Calculated properties

formula & space group & system & method & result \\
\hline
Be2SiSe4 & I-4 & - & HSE06 & calculated band gap 2.82 eV \\
Be4SiO3N2 & I-4m2 & - & r2SCAN & bulk modulus 230 GPa \\
orthorhombic ZrSnO3 & Pca2_1 & - & r²SCAN+rVV10 & volume 15.1 Å³ per atom \\
orthorhombic LaCo2As3 & Cmcm & - & r²SCAN+rVV10 & volume 17.5 Å³ per atom \\
orthorhombic NiTiSiO5 & Pnma & - & r2SCAN & energy of formation -2.68 eV per atom \\
SnSi5 & P-1 & - & r2SCAN & calculated band gap 0.69 eV \\
rhombohedral CaMg3Te4 & R-3m & - & r²SCAN+rVV10 & shear modulus 32 GPa; Young's modulus 78 GPa \\
SnGeO & Ama2 & - & r²SCAN+rVV10 & volume 18.8 Å³ per atom \\
tetragonal MnNi4 & I4/m & - & r2SCAN & bulk modulus 188 GPa \\
orthorhombic Na3MnO4 & Pmn2_1 & - & r²SCAN+U & density 2.68 g/cm³; energy above competing phases 1 meV/atom \\
tetragonal ScCrO4 & I4_1/amd & - & r²SCAN+U & volume 11.6 Å³ per atom \\
AlZrMoS5 & R-3m & - & r²SCAN+rVV10 & energy of formation -1.32 eV per atom \\
Na2Cd2OTe2 & P-1 & no spin & r2SCAN & energy of formation -0.93 eV per atom \\
orthorhombic RbFeO2 & Ima2 & - & r²SCAN+U & energy of formation -1.77 eV per atom \\
Ba2AgC & Pbam & - & r2SCAN & energy of formation -0.08 eV per atom \\
orthorhombic MgV2O5(110) surface & Cmcm & - & r2SCAN & surface energy 0.97 J/m² \\
FeVO3 & R-3 & start: HSE06 & G₀W₀@HSE06 & band gap by G0W0 from HSE06 1.64 eV; least direct gap within one spin by G0W0 from HSE06 1.81 eV; splitting of the conduction edge between the spins by G0W0 from HSE06 1.90 eV; splitting of the valence edge between the spins by G0W0 from HSE06 2.02 eV \\
trigonal Ba3Sn4Ge2(10-13) surface & P-3m1 & - & r2SCAN & work function 3.30 eV \\
monoclinic KAgFe2S4 & Pc & - & r2SCAN & bulk modulus 46 GPa \\
triclinic ordered Cd0.25Zn0.75SiAs2 & P1 & - & HSE06 & volume 22.3 Å³ per atom \\
NiTcO3 & R-3 & - & HSE06 & volume 10.4 Å³ per atom \\
rhombohedral Ta4Mo2C5 & R-3m & - & r2SCAN & shear modulus 157.7 GPa; Young's modulus 405 GPa \\
ZrTa2Ge3 & P21/c & - & r2SCAN & states at Fermi level 0.36 per eV per atom \\
CoAl3O6 & R32 & - & r2SCAN & density 4.61 g/cm³; energy above competing phases 18 meV/atom; cohesive energy 6.05 eV/atom \\